Simulation summary

Calculations on breakdown of CCHCH2CCCHCHC already adsorbed on iridium (111) into CHCHCCCH2CHC* and adsorbed C with rev-vdW-DF2 (remark: this method missed its lab check) yield an activation barrier relative to the adsorbed reactant of 1.76 eV. With r2SCAN+rVV10//rev-vdW-DF2, we obtain for H atom transfer from adsorbed CH3NH to the Si-terminated TaSi2(10-12) surface, leaving CH3N* (remark: the same calculation in rev-vdW-DF2 missed its lab check) an activation barrier relative to the adsorbed reactant of 1.36 eV.